Calculated properties

At the r2SCAN with HSE06 band edges level, the diiridium phosphide/3C-SiC(110) interface (remark: this method failed its lab check) shows an electron barrier of 0.57 eV and a hole barrier of 1.66 eV.
According to r2SCAN+rVV10 with HSE06 band edges, a film of cubic aluminum arsenide (110) on cubic silicon(110), fit 3 (remark: this method missed its lab check) has a valence offset (film less substrate) of -0.49 eV and a conduction offset (film less substrate) of 0.37 eV.